First-principles data

Ni₄Au₃ (I4/mmm), (100) slab, 4.1 Å film | r2SCAN | electronic density of states near the Fermi level (within about 0.2 eV) 0.633 states/eV per atom | spin polarization near E_F -50.76 % | maximum local spin moment 0.888 μ_B
Cs₂InF₅ (P4/mmm), neutral vacant fluorine site (VF) (5-fold site), 32-atom cell | HSE06 | mean radial shift ⟨Δr⟩ of the defect's first neighbours (negative if inward) -0.187 Å | largest host-atom relaxation distance 0.187 Å
Y₃Ru₃Ga₈ (C2/m), substitutional platinum impurity at the ruthenium site (PtRu) (4-fold site), 1 in 6 | optB88-vdW | electronic density of states near the Fermi level (within about 0.4 eV) 0.503 states/eV per atom
La₄Sc (I4/mmm) | PET-OMat-S (machine-learned potential) | Voigt–Reuss–Hill shear modulus 14.90 GPa | Young's modulus E in the Hill approximation 37.33 GPa | C11 45.83 GPa | C12 9.68 GPa | C13 20.02 GPa | C33 35.78 GPa
LaRhGeO (P4/nmm), (100) slab, 4.1 Å film | WC (remark: doubtful) | work function φ 4.05 eV
Hf₆TiC₅N₂ (Cm), neutral vacant nitrogen site (VN) (next to 6 Hf), 42-atom cell, from the pure elements | PBEsol | E_f 3.29 eV
Fe3CoPtNi3 (Fmmm), neutral Fe-on-Ni antisite (site 3 of 3), 32-atom cell | HSEsol | electronic density of states near the Fermi level (within about 0.4 eV) 0.292 states/eV per atom | spin polarization near E_F -38.14 % | total spin magnetic moment of the cell 57.55 μ_B | maximum local spin moment 3.345 μ_B
V2Ir3Al (P4/mmm), (110) surface, 7.9 Å film | rMS-RPBEl | electronic density of states near the Fermi level (within about 0.2 eV) 0.997 states/eV per atom
AgBi₂O₃F (P2₁/m), (010) slab, 7.1 Å film | HSEsol+SOC (remark: doubtful: it includes the strain energy of another functional's geometry) | surface energy per unit area 0.27 J m⁻²
SrPd2Al (Pmmn) | mBEEF (remark: doubtful: it includes the strain energy of another functional's geometry) | formation energy -0.88 eV atom⁻¹
Lu₂Sn₂O₇ (Fd3̄m) | r2SCAN | lattice parameter along the a axis 10.32 Å | calculated density 8.447 g/cm^3 | average distance from each atom to its closest neighbor 2.099 Å | average distance between Sn and its 6 nearest neighbours 2.048 Å [observed: a = 10.294 Å (pyrochlore)]
Y₆Zn₅Al (Cmmm), (010) slab, 15.0 Å film | PET-OMAD-S (machine-learned potential) | surface energy per unit area 1.01 J m⁻²
W (Im-3m), Re substituting for W, 1 in 32 | r2SCAN | electronic density of states near the Fermi level (within about 0.4 eV) 0.506 states/eV per atom
BaMnWO₆ (P312), neutral interstitial helium (Heᵢ), 27-atom cell | r²SCAN+rVV10 | total spin magnetic moment of the cell 9 μ_B | maximum local spin moment 2.637 μ_B
RhCo2Ni (P4mm), (110) surface, 3.6 Å film | r2SCAN | average distance from each atom to its closest neighbor 2.391 Å | film thickness measured between the outermost atomic centers 1.852 Å | minimum interatomic distance 2.342 Å
HfPtNiZn (I4̄m2), neutral nickel-on-platinum antisite defect (NiPt), 32-atom cell | r2SCAN | electronic density of states near the Fermi level (within about 0.4 eV) 0.461 states/eV per atom
SrZnO₂ (R3̄m), substitutional phosphorus impurity at the oxygen site (PO), 1 in 14 | SevenNet-l3i5 (machine-learned potential) | substitution energy E_sub 4.54 eV
Cr₂Rh₅, (001)-oriented slab, about 10 Å thick ({11-23} on the underlying hexagonal axes) | optB88-vdW | electronic density of states near the Fermi level (within about 0.2 eV) 1.250 states/eV per atom | spin polarization near E_F 9.23 % | maximum local spin moment 2.630 μ_B
V₃Mn₄Si (R3̄m), substitutional lead impurity at the silicon site (Pb_Si), 1 in 4 | r2SCAN (remark: doubtful) | lattice parameter along the a axis 4.069 Å | c-axis lattice parameter 20.09 Å | doped-site bond distance d_avg, averaged over the 14 nearest neighbours 2.730 Å | ΔV_atom/V_atom 3.740 %
PdIn (Pm-3m), Sn substituting for Pd, 1 in 16 | LDA (remark: doubtful: it includes the strain energy of another functional's geometry) | substitution energy E_sub 2.26 eV
Sr₂CuF₈ (C2/m) | r²SCAN0 | maximum local spin moment 0.744 μ_B | median optical transition energy 5.560 eV
SrPtAs (I41md), (110) surface, 13.6 Å film | r²SCAN+rVV10+SOC | electronic density of states near the Fermi level (within about 0.2 eV) 0.459 states/eV per atom
BaIr2BP (I4mm), C substituting for B, 1 in 5 | vdW-DF-C09 (remark: doubtful: it includes the strain energy of another functional's geometry) | substitution energy E_sub 1.91 eV
MoOCl₄ (I4), substitutional phosphorus impurity at the oxygen site (PO), 1 in 4 | rVV10 | calculated max. energy gap near E_F 0.382 eV
Ca₈Bi₅S (I4̄), substitutional indium impurity at the bismuth site (InBi) (site 1 of 2), 1 in 10 | LAK | electronic density of states near the Fermi level (within about 0.4 eV) 0.280 states/eV per atom
HgGaTeI, 2D sheet | PBEsol (remark: doubtful) | EA 3.87 eV
Ag₄Sn (I4/m), (110) slab, 4.6 Å film | HSE06 | work function φ 3.82 eV
Y₂Pd₂Ga (P4/mbm), neutral vacant palladium site (VPd), 30-atom cell, from the pure elements | r²SCAN+D3(BJ)-ATM | E_f 1.43 eV
InRhF₆ (C2/m), neutral indium-on-rhodium antisite defect (InRh), 32-atom cell | HSE06+D3(BJ) | calculated max. energy gap near E_F 4.200 eV | calculated energy gap between occupied and unoccupied states 4.200 eV
ordered W₀.₇₅Mo₀.₂₅N (Pmn2₁) | PET-OMat-S (machine-learned potential) | formation energy -0.26 eV atom⁻¹
NiPt (C2/m), Zn substituting for Ni (next to 4 Ni and 8 Pt), 1 in 16 | PBEsol (remark: doubtful: it relaxed to a cell whose proportions differ from the given one's by over 8%) | substitution energy E_sub -0.80 eV
ScOCl (Pmmn), 2D sheet, 1 layer | r²SCAN+rVV10 (remark: doubtful) | harmonic average of the effective mass of holes over crystal directions 1.858 m₀